{"formula": "amorphous In-Zn oxide (In:Zn = 2:1)", "case": "O atom (neighbours Zn at 1.91 Å (which has 4 O), Zn at 1.93 Å (4 O), In at 2.10 Å (6 O)), defect-free, quenched sample 5, 1 eV broadening, energy scale calibrated to ZnO's measured peak", "xc": "LAK with a full core hole on r2SCAN geometries", "remark": "not checked against measurements; a learned potential made the glass", "X-ray absorption cross-section σ at O K-edge peak 1 of 4 [Mb]": 0.86, "X-ray absorption cross-section σ at the 2nd of 4 O K-edge peaks [Mb]": 0.74, "peak absorption cross section σ_peak at the oxygen K edge (3rd peak out of 4) [Mb]": 0.55, "O K-edge absorption cross section at the 4th of 4 peaks [Mb]": 0.43}
{"formula": "polar orthorhombic (Pca21) Hf0.75Zr0.25O2 with Mg on 6.25% of the cation sites and compensating vacancies on 3.12% of the O sites", "case": "stress-free, one quasi-random Hf23Zr7Mg2O62 cell, uniform polarization reversal with oxygen crossing the cation planes, through Pbcm", "xc": "PBEsol", "remark": "not checked against measurements", "energy barrier for polarization reversal [meV per formula unit]": 158.3, "energy difference between the reversed and initial states at fixed dopant positions [meV per formula unit]": 13.6, "half the switched polarization along c [μC/cm²]": 68.8}
{"formula": "rutile titanium dioxide", "case": "complex formed by Ga on the Ti site and Ga on the Ti site, -1 charge state, S = 1/2, symmetry close to C2", "xc": "PBEsol on HSE06 geometries", "remark": "this charge is never the stable one", "total net spin on gallium atoms [electrons]": -0.01, "total net spin on oxygen atoms [electrons]": 1.09, "total net spin on titanium atoms [electrons]": -0.09}
{"formula": "a 6-atom Mo cluster on bare Si(100), with buckled dimers (p(2×2))", "case": "lowest form found, unreacted with the surface", "xc": "r2SCAN+rVV10", "remark": "this method missed its lab check; may include a change of the surface itself; an atom lies within the surface; rests on an intact structure that is metastable against reacting with the surface; the heaped form may be barely stable, or a saddle", "excess energy per atom relative to the bulk metal [eV]": 1.26, "E_bind per atom, free-atom reference (positive = stable) [eV]": 4.73, "fragmentation energy into adsorbed clusters of 4 and 2 atoms [eV]": 0.33, "fragmentation energy into adsorbed clusters of 3 and 3 atoms [eV]": 1.29}
{"formula": "gallium arsenide", "case": "complex formed by Si on the As site and Mg on the Ga site, charge 0, atom: Mg with 3 As at 2.53 to 2.54 Å and 1 Si at 2.76 Å, part of the defect", "xc": "r²SCAN", "ground-state Bader charge of Mg [e]": 1.50}
{"formula": "Si₂H₆(ads) → SiH₃SiH₂(ads) + H(ads) on Rh(111) at a F precoverage of 11.9 nm⁻²", "case": "1.01 nm² of surface per periodic cell", "xc": "RPBE//rev-vdW-DF2", "remark": "the saddle has no imaginary mode on a rigid slab; a reactant or product has no intact minimum", "Ea,app (from the gas-phase reactant) [eV]": 0.67}
{"formula": "amorphous In-Ga oxide (In:Ga = 1:1)", "case": "In atom (bonded to 5 O; 3.51 Å from the defect) at an O vacancy (charge +2; the missing O was bonded to 1 In and 3 Ga; nearest metals Ga at 2.2 Å, Ga at 2.3 Å, Ga at 2.3 Å, In at 2.7 Å and Ga at 3.0 Å)", "xc": "LAK on r2SCAN geometries", "remark": "such values missed their lab check, which had only other elements; a learned potential made the glass", "¹¹⁵In quadrupole coupling C_Q (eQV_zz/h) [MHz]": 259}
{"formula": "initially bare Si0.5Ge0.5(100), with buckled dimers (p(2×2)), after adsorbing 9.8 Br per nm²", "case": "1.23 nm² cell", "xc": "r2SCAN+rVV10", "remark": "a rebuilt layer, which a real surface needn't reach; one random arrangement of the alloy", "initial-state mean Bader charge of the surface silicon atoms that go on to bond 1 added Br [e]": 0.06, "mean Bader charge of surface Si bonded to 1 added Br, after modification [e]": 0.65}
{"formula": "Al(CH3CH(CH2)CH3)3 adsorbed on Al-terminated RuAl(100) precovered with 14.9 Al per nm²", "case": "1.61 nm² of surface per periodic cell", "xc": "r2SCAN+rVV10//rev-vdW-DF2", "remark": "the same calculation in rev-vdW-DF2 missed its lab check on clean surfaces; an adsorbed state may be short-lived; the layer is metastable; the clean surface was searched harder than the layer; it binds differently on the clean surface", "change in E_ads with respect to the pristine surface (positive = less strongly bound) [eV]": 0.67}
{"formula": "a-GaZnO (Ga:Zn = 2:1)", "case": "Zn atom (bonded to 4 O; 2.70 Å from the defect) at an O vacancy holding two H (charge +2; as one H on metal and a hydroxyl; the missing O was bonded to 2 Ga and 1 Zn; nearest metals Ga at 1.7 Å, Zn at 2.0 Å, Ga at 2.5 Å, Zn at 2.9 Å and Ga at 3.1 Å)", "xc": "LAK on r2SCAN geometries", "remark": "such values missed their lab check; a learned potential made the glass; includes a lasting rearrangement of the glass", "⁶⁷Zn NMR quadrupolar coupling parameter C_Q [MHz]": 21.9}
{"formula": "rock salt Zn0.67Mg0.33O with La on 12.5% of the cation sites and compensating vacancies on 6.25% of the cation sites", "case": "stress-free, one quasi-random Zn23Mg16La6O48 cell", "xc": "PBEsol", "remark": "not checked against measurements", "unit-cell edge length a [Å]": 4.416}
{"formula": "layered hexagonal phase of GaN with an indium cation fraction of 8.33%, constrained to stay flat", "case": "epitaxially strained to the (0001) plane of the wurtzite phase at +2% biaxial strain, single Ga₄₄In₄N₄₈ SQS", "xc": "r2SCAN+rVV10", "remark": "not checked against measurements", "unit-cell edge length a [Å]": 3.271, "lattice constant c [Å]": 4.904}
{"formula": "intermetallic Ni₂Al₃", "sg": "P-3m1, No. 164", "case": "V impurity, element-rich limits at μi = μi(pure element) or where a vacancy formation energy reaches zero, other compounds neglected", "xc": "r²SCAN", "remark": "this method missed its lab check; this route is in doubt", "Ni-rich equilibrium activation enthalpy of diffusion via V_Ni, with its most stable site as the zero of energy [eV]": 6.11, "Q (V_Al mechanism, equilibrium, Ni-rich, from the most stable site) [eV]": 2.83, "Q (V_Ni mechanism, equilibrium, Al-rich, from the most stable site) [eV]": 2.34, "Al-rich equilibrium activation enthalpy of diffusion via V_Al, with its most stable site as the zero of energy [eV]": 4.38}
{"formula": "bixbyite indium oxide", "case": "Te on the O site, overall spin moment 1 μB when the defect charge is +3, 0 μB when it is +2, metastable arrangement when it is +2", "xc": "DD-r2SCAN", "remark": "it has rearranged away from the named sites; one charge is never the lowest (negative U); the host also self-traps holes; from an extrapolated curve; such barriers missed their lab check, and real ones can be far lower", "classical h⁺ capture barrier (CCD curve crossing, q_initial = +2) [eV]": 0.36}
{"formula": "a-GaZnO (Ga:Zn = 5:1)", "case": "Zn atom (bonded to 4 O; 2.87 Å from the defect) at interstitial H (charge +1; as a hydroxyl; nearest metals Ga at 2.4 Å, Ga at 2.4 Å, Ga at 2.8 Å, Zn at 2.9 Å and Ga at 3.0 Å)", "xc": "HSE06 on r2SCAN geometries", "remark": "such values missed their lab check; a learned potential made the glass; the sign means little, as η is near 1", "⁶⁷Zn NMR quadrupolar coupling parameter C_Q [MHz]": 16.8}
{"formula": "aqueous [BaBr(H2O)8]⁺", "case": "capped square antiprismatic, singlet", "xc": "B3LYP-D4/C-PCM with 12 explicit outer waters", "average Ba–Br bond length [Å]": 3.690, "mean bond length ⟨Ba–Ow⟩ [Å]": 2.884, "number of solute–outer water hydrogen bonds with the solute as donor": 13, "number of hydrogen bonds accepted from outer-sphere water molecules": 7}